film of a-Mg<sub>0.6</sub>Ti<sub>0.4</sub>O<sub>1.4</sub> on GaN / r2SCAN with hybrid band edges (remark: a learned potential made the glass) / ΔE<sub>v</sub> (barrier for holes) 1.359 eV
YPt<sub>3</sub>/β-Ga<sub>2</sub>O<sub>3</sub> (100) interface / r2SCAN meta-GGA / interface energy E<sub>int</sub> -0.29 J/m²